1. SiC (#216), Ga_Si at the C-core Lomer edge dislocation, Burgers vector 1/2⟨110⟩, line along ⟨110⟩, glide plane (001), core structure: 5/7 ring, one defect per 12.3 Å of line: r²SCAN (remark: this method missed its lab check in Si; the crystal between the cell's cores is strongly sheared) segregation energy to the dislocation with EF at VBM + 0.34 eV, sign chosen so that positive means attraction 1.31 eV, segregation energy to the dislocation with EF at VBM + 1.66 eV, sign chosen so that positive means attraction 1.31 eV
2. Si (Fd-3m), interstitial S at the perfect screw dislocation, Burgers vector 1/2⟨110⟩, line along ⟨110⟩, core structure: glide set, reconstructed with a double period, one defect per 15.4 Å of line: HSE06 on r²SCAN geometries (remark: the same calculation in r2SCAN missed its lab check) segregation energy to the dislocation with EF at VBM + 0.22 eV, sign chosen so that positive means attraction 2.91 eV, segregation energy to the dislocation with EF at VBM + 0.95 eV, sign chosen so that positive means attraction 2.91 eV
3. GaAs (#216), Bi_As at the As core of the Lomer edge dislocation, Burgers vector 1/2⟨110⟩, line along ⟨110⟩, glide plane (001), core structure: 5/7 ring, one defect per 16.0 Å of line: r²SCAN (remark: this method missed its lab check in Si; the clean dislocation would itself be charged; the crystal between the cell's cores is strongly sheared) binding energy to the dislocation in charge state 0 (positive = attractive) 0.60 eV
4. InP (F-43m), Ge on In's site at the In core of the perfect 60° dislocation, Burgers vector 1/2⟨110⟩, line along ⟨110⟩, glide plane (111), core structure: glide set, with a 5/7 ring and a single period, one defect per 16.7 Å of line: r²SCAN (remark: this method missed its lab check in Si; includes the potential of a charged line, which depends on the cell) binding energy to the dislocation in charge state +1 (positive = attractive) 0.50 eV
5. GaP (#216), interstitial Li at the core of the 90° Shockley partial dislocation with Ga core atoms, Burgers vector 1/6⟨112⟩, line along ⟨110⟩, glide plane (111), core structure: glide set, with the double-period reconstruction, one defect per 15.4 Å of line: r²SCAN (remark: this method missed its lab check in Si; includes the potential of a charged line, which depends on the cell) binding energy to the dislocation in charge state +1 (positive = attractive) 0.69 eV